According to HSE06 on r2SCAN+rVV10 geometries, (Gd, Ta) co-doped rutile TiO₂ with 1 Gd and 1 Ta on Ti sites in 8 formula units (lowest-energy configuration found, zero stress, space group P1) (remark: not checked against measurements; 4f levels left out) has a calculated band gap E_g of 3.65 eV.

According to HSE06 on r2SCAN+rVV10 geometries, Hf-doped layered hexagonal AlN with charge-compensating cation vacancies (Hf on 18.8%, vacancies on 6.25% of cation sites), layers held flat (fully relaxed Al₃₆Hf₉N₄₈ supercell, one special quasi-random structure) (remark: this method missed its lab check) has a calculated band gap E_g (counting any defect levels) of 3.10 eV.

According to DFT-r2SCAN, HfO₂ in the tetragonal P42/nmc phase with 6.25% lanthanum and 3.12% tungsten substitution on the cation sublattice (fully relaxed Hf₂₉La₂WO₆₄ supercell, one special quasi-random structure) (remark: not checked against measurements; the tetragonal cell is distorted, and is tetragonal only on average) has a calculated band gap E_g (counting any defect levels) of 3.34 eV.

According to HSE06 on r2SCAN+rVV10 geometries, wurtzite AlN with Gd on 8.33% of the cation sites ((0001) film at -3% biaxial strain, one quasi-random Al44Gd4N48 cell) (remark: this method missed its lab check; 4f levels left out) has a calculated band gap E_g (counting any defect levels) of 5.02 eV.

According to DFT (LDA), Mg-doped m-Hf₀.₅Zr₀.₅O₂ (space group P21/c), 3.12 cat.% Mg, with 1.56% compensating and 3.12% uncompensated vacancies on the O sites (fully relaxed Zr₁₆Hf₁₅MgO₆₁ supercell, one special quasi-random structure) (remark: not checked against measurements) has a calculated band gap E_g (counting any defect levels) of 0.57 eV.

At the DFT-PBEsol level, Ce-doped tetragonal Hf₀.₅Zr₀.₅O₂ (P42/nmc) with 6.25% of the cation sites substituted (epitaxially strained to the (111) plane of the polar phase at +1% biaxial strain, in its own lowest-energy orientation, single Hf₁₅Zr₁₅Ce₂O₆₄ SQS) (remark: not checked against measurements) shows a calculated band gap E_g (counting any defect levels) of 2.40 eV.

According to HSE06 on r2SCAN+rVV10 geometries, GaN (wurtzite), Sc content 8.33% of cation sites ((0001) film, in-plane biaxial strain -3%, a single quasi-random Ga₄₄Sc₄N₄₈ configuration, best (lowest) unconstrained path found for reversing P in 48 f.u.) has a calculated band gap E_g (at the transition state) of 3.44 eV.

At the HSE06 on r2SCAN+rVV10 geometries level, the 180° DW on (100) in o-Hf₀.₅Zr₀.₅O₂ (Pca21) (with the tetragonal pattern reversed and the polar layers in register, cations ordered in planes that alternate along c) (remark: not checked against measurements) shows a calculated band gap E_g (of a single domain, on the supercell's k-mesh) of 5.62 eV, a calculated band gap E_g (with the walls, on the supercell's k-mesh) of 5.46 eV, a valence band edge relative to the single-domain value of 0.17 eV and a conduction-band edge shift relative to a single domain of 0.01 eV.

According to r2SCAN+rVV10, Ce-doped tetragonal HfO₂ (P42/nmc) with 6.25% of the cation sites substituted (epitaxially strained to the (111) plane of the polar phase at 0% biaxial strain, in its own lowest-energy orientation, single Hf₃₀Ce₂O₆₄ SQS) (remark: not checked against measurements) has a calculated band gap E_g (counting any defect levels) of 2.74 eV.

According to G0W0@r2SCAN on r2SCAN+rVV10 geometries, wurtzite GaN ((0001) film at +2% biaxial strain) (remark: the same calculation in HSE06 missed its lab check) has a calculated band gap E_g of 3.29 eV.

At the HSE06 on r2SCAN+rVV10 geometries level, Gd/Nb co-substituted Pca2₁ Hf₀.₅Zr₀.₅O₂ (Gd on 12.5% of cation sites, Nb on 12.5% of cation sites) (fully relaxed Hf₁₂Zr₁₂Gd₄Nb₄O₆₄ supercell, one special quasi-random structure) (remark: not checked against measurements; 4f levels left out) shows a calculated band gap E_g (counting any defect levels) of 4.55 eV.

At the HSE06 on r2SCAN+rVV10 geometries level, GaN (wurtzite), Sc content 41.7% of cation sites ((0001) film, in-plane biaxial strain +3%, a single quasi-random Ga₂₈Sc₂₀N₄₈ configuration, best (lowest) unconstrained path found for reversing P in 48 f.u.) shows a calculated band gap E_g (at the transition state) of 2.99 eV.

At the DFT-PBEsol level, Ca and Ti co-doped wurtzite AlN (8.33% and 8.33% of cation sites, respectively) (fully relaxed Al₄₀Ca₄Ti₄N₄₈ supercell, one special quasi-random structure) (remark: the same calculation in HSE06 missed its lab check) shows a calculated band gap E_g (counting any defect levels) of 1.73 eV.

At the optB88-vdW//rev-vdW-DF2 level, orthorhombic WF₆ (remark: has imaginary modes; on a k-mesh that can miss the band edges) shows a calculated band gap E_g of 5.05 eV.

At the DFT-PBEsol level, antipolar orthorhombic (Pbca) HfO2 with In on 18.8% of the cation sites and compensating vacancies on 4.69% of the O sites (stress-free, one quasi-random Hf26In6O61 cell) (remark: not checked against measurements) shows a calculated band gap E_g (counting any defect levels) of 2.90 eV.

At the DFT-HSE06 level, monoclinic (P21/c) HfO2 with Gd on 6.25% of the cation sites, Ti on 3.12% of the cation sites and compensating vacancies on 1.56% of the O sites (stress-free, one quasi-random Hf29Gd2TiO63 cell) (remark: not checked against measurements; 4f levels left out) shows a calculated band gap E_g (counting any defect levels) of 4.39 eV.

According to HSE06 on r2SCAN+rVV10 geometries, polar orthorhombic (Pca21) Hf0.5Zr0.5O2 with Sc on 6.25% of the cation sites and compensating vacancies on 1.56% of the O sites ((001) film at +3% biaxial strain, one quasi-random Hf15Zr15Sc2O63 cell) (remark: not checked against measurements) has a calculated band gap E_g (counting any defect levels) of 5.01 eV.

At the HSE06 on r2SCAN+rVV10 geometries level, GaN (wurtzite), La content 25% of cation sites (stress-free, single Ga₃₆La₁₂N₄₈ special quasirandom structure, collective polarization reversal through the hexagonal-BN-like intermediate) shows a calculated band gap E_g (at the transition state) of 1.88 eV.

At the r2SCAN+rVV10 level, wurtzite ZnO with Na on 4.17% of the cation sites and B on 4.17% of the cation sites (stress-free, one quasi-random Zn44Na2B2O48 cell) (remark: the same calculation in HSE06 missed its lab check) shows a calculated band gap E_g (counting any defect levels) of 1.23 eV.

At the HSE06 on r2SCAN+rVV10 geometries level, Ti:ZrO₂ in the antipolar Pbca phase, 6.25 cation% Ti (epitaxially strained to the (001) plane of the polar phase at +3% biaxial strain, in its own lowest-energy orientation, single Zr₃₀Ti₂O₆₄ SQS) (remark: not checked against measurements) shows a calculated band gap E_g (counting any defect levels) of 4.54 eV.

According to DFT (LDA), polar orthorhombic Hf₀.₅Zr₀.₅O₂ whose cation sites are 3.12% Al and 3.12% Sc, with 1.56% of the O sites vacant to compensate (fully relaxed Hf₁₅Zr₁₅AlScO₆₃ supercell, one special quasi-random structure) (remark: not checked against measurements) has a calculated band gap E_g (counting any defect levels) of 3.67 eV.

According to DFT (LDA), B-substituted AlN in the zinc blende structure, with a B cation site fraction of 16.7% (fully relaxed Al₄₀B₈N₄₈ supercell, one special quasi-random structure) (remark: the same calculation in HSE06 missed its lab check) has a calculated band gap E_g (counting any defect levels) of 3.07 eV.

According to HSE06 on r2SCAN+rVV10 geometries, polar orthorhombic (Pca21) ZrO2 with Sc on 6.25% of the cation sites and compensating vacancies on 1.56% of the O sites (clamped to the polar phase's (111) plane at -3% biaxial strain, in its own lowest orientation, one quasi-random Zr30Sc2O63 cell) (remark: not checked against measurements) has a calculated band gap E_g (counting any defect levels) of 4.88 eV.

At the HSE06 on r2SCAN+rVV10 geometries level, wurtzite ZnO with Ca on 50% of the cation sites (stress-free, one quasi-random Zn24Ca24O48 cell) (remark: this method missed its lab check) shows a calculated band gap E_g (counting any defect levels) of 3.56 eV.